r²SCAN predicts that rhombohedral Ta17RuC9 (space group #160) has a lattice constant a of 9.311 Å and a lattice constant c of 14.74 Å.